Simulation summary

| Crystal | Space group | Case | Method | Long-wave refractive index by independent particles on HSE06's bands | Long-wave birefringence by independent particles on HSE06's bands |
|---|---|---|---|---|---|
| MgGa2GeN4 | Pmn21 | wavelength: 589 | HSE06 with independent particles, at long wavelengths | 2.12 | 0.018 |